formula & space group & case & theory & remark & result \\
\hline
orthorhombic Al$_{3}$GaBAs$_{5}$ & Imm2 & (100)-oriented surface, 5.8 Å thick layer & HSE06 & - & workfunction 5.28 eV \\
Sc3ZnC & Cmcm & - & HSE06 & - & θ$_{D}$^el 423.9 K \\
monoclinic CrCaF$_{5}$ & C2/m & Fe-for-Cr substitution (Fe$_{Cr}$) (site 1 of 2), 1 of 4 replaced & PBEsol & - & net spin magnetic moment per cell 2 Bohr magnetons; max. atomic spin moment m$_{s}$ 4.057 Bohr magnetons \\
Ba4MnCuSi6 & Fmm2 & - & PBEsol & not the ground state & magnetic moment per atom 0.31 μ_B/atom \\
Pd$_{3}$Pt$_{3}$Mo & - & slab model of the (0001) surface, ~9 Å thick, indexed on the ordered crystal's axes, outermost Pd replaced by Cu & HSE06 & - & electronic DOS in a window of about ±0.2 eV centered on the Fermi energy 0.510 states/eV per atom \\
tetragonal GaRu$_{2}$W & P4/mmm & - & TM & - & electronic DOS in a window of about ±0.2 eV centered on the Fermi energy 0.591 states/eV per atom; mean Fermi speed 4.870 10⁵ m/s \\
kesterite CZTSe & - & Pd-for-Sn substitution (Pd$_{Sn}$), 1 of 4 replaced & r2SCAN & - & ΔE$_{sub}$ 1.30 eV \\
hexagonal Al$_{3}$PdMg$_{3}$Ge$_{2}$ & P$\bar{6}$2m & (10$\bar{1}$0)-oriented surface, 11.7 Å thick layer & r²SCAN+rVV10 & - & workfunction 3.93 eV \\
SrY2Ni4Ga2 & C2/m & (010) surface, 4.1 Å film & MACE-MPA-0 (machine-learned potential) & - & specific surface energy 1.13 J/m² \\
tetragonal Ga$_{2}$CuSc$_{2}$ & P4/mbm & neutral Ga-on-Cu antisite (Ga$_{Cu}$), 30-atom simulation cell & r²SCAN+rVV10 & - & electronic DOS in a window of about ±0.4 eV centered on the Fermi energy 0.522 states/eV per atom \\
tetragonal Ni$_{3}$PtFe$_{4}$ & P4/mmm & Pd-for-Ni substitution (Pd$_{Ni}$) (site 1 of 3), 1 of 12 replaced & v2-sregTM & - & electronic DOS in a window of about ±0.4 eV centered on the Fermi energy 0.676 states/eV per atom; degree of spin polarisation around E$_{F}$ -49.26 %; net spin magnetic moment per cell 53.78 Bohr magnetons; max. atomic spin moment m$_{s}$ 2.835 Bohr magnetons \\
monoclinic In$_{5}$S$_{7}$ & C2/m & (110)-oriented surface, 10.8 Å thick layer & r²SCAN+SOC & doubtful: it includes the strain energy of another functional's geometry & specific surface energy 0.40 J/m² \\
trigonal FeBaO$_{6}$I & P312 & (11$\bar{2}$0)-oriented surface, 7.9 Å thick layer & r2SCAN & not the ground state & specific surface energy 0.87 J/m² \\
monoclinic ordered PdSe$_{0.5}$S$_{1.5}$ & P2$_{1}$ & (100)-oriented surface, 11.5 Å thick layer & r²SCAN+rVV10 & - & ionization potential (IP) 4.98 eV \\
tetragonal MoHfO$_{4}$ & I4$_{1}$/amd & Bi-for-Mo substitution (Bi$_{Mo}$), 1 of 4 replaced & HSE06 & - & calculated largest spacing between adjacent energy levels near the Fermi level 1.899 eV; calculated HOMO-LUMO gap 0.000 eV; net spin magnetic moment per cell 5 Bohr magnetons; max. atomic spin moment m$_{s}$ 1.330 Bohr magnetons \\
monoclinic ordered InGaS$_{1.5}$Se$_{1.5}$ & C2 & (100)-oriented surface, 19.0 Å thick layer & r2SCAN & doubtful: it includes the strain energy of another functional's geometry & specific surface energy 0.34 J/m² \\
Fe2Pt6Ni & Fmmm & - & PBEsol & - & theoretical density 17.83 g/cm^3; mean nearest-neighbor separation 2.595 angstrom; lattice parameter along the a axis 3.849 angstrom; b-axis length 11.23 angstrom; lattice constant c 11.56 angstrom; average nearest-neighbor distance around Fe (CN = 12) 2.654 angstrom \\
La2Rh2Ga & Cmce & (110) surface, 7.6 Å film & r2SCAN & - & specific surface energy 1.13 J/m² \\
D03 GaFe$_{3}$ & - & Al-for-Fe substitution (Al$_{Fe}$) (next to 8 Fe), 1 of 24 replaced & LDA (VWN) & - & electronic DOS in a window of about ±0.4 eV centered on the Fermi energy 1.152 states/eV per atom; degree of spin polarisation around E$_{F}$ -18.02 %; net spin magnetic moment per cell 40.91 Bohr magnetons; max. atomic spin moment m$_{s}$ 2.360 Bohr magnetons \\
tetragonal Ni$_{3}$Pt$_{2}$Fe$_{2}$ & I4/mmm & (001)-oriented surface, 12.4 Å thick layer & BEEF-vdW & - & electronic DOS in a window of about ±0.2 eV centered on the Fermi energy 1.189 states/eV per atom; degree of spin polarisation around E$_{F}$ -67.96 %; max. atomic spin moment m$_{s}$ 2.948 Bohr magnetons \\
monoclinic SnTiS$_{4}$ & P2$_{1}$/c & - & PBEsol+DMFT & - & long-time d-shell moment in the paramagnet (maximum over sites) 0.064 Bohr magnetons; maximum equal-time d-shell moment 1.450 Bohr magnetons; effective mass enhancement 1.067 \\
trigonal ordered Ta$_{0.5}$Nb$_{0.5}$MoP$_{2}$ & P3m1 & Cl-for-P substitution (Cl$_{P}$) (site 3 of 8), 12.5% Cl doping & PBEsol & - & electronic DOS in a window of about ±0.4 eV centered on the Fermi energy 0.467 states/eV per atom \\
monoclinic Al$_{3}$NiCeSi & Cm & - & r2SCAN & - & theoretical density 5.027 g/cm^3; mean nearest-neighbor separation 2.509 angstrom; lattice parameter along the a axis 15.59 angstrom; b-axis length 4.021 angstrom; lattice constant c 6.491 angstrom; angle between the a and c axes of the conventional cell 91.40 ° \\
cubic ordered Ni$_{2}$Sn$_{0.5}$Si$_{0.5}$O$_{4}$ & F$\bar{4}$3m & - & PBEsol & doubtful & harmonic mean of the directional hole effective masses 1.879 m_e \\